DFT-r2SCAN predicts that SnRh4Mg3 (P4/mmm) has a rhodium 4d occupation number per atom of 8.7, an occupied Rh 4d band center relative to the Fermi level of -2.06 eV, a tin 5s occupation number per atom of 1.4, an occupied Sn 5s band center relative to the Fermi level of -8.30 eV, a tin 5p occupation number per atom of 2.9 and an occupied Sn 5p band center relative to the Fermi level of -3.89 eV.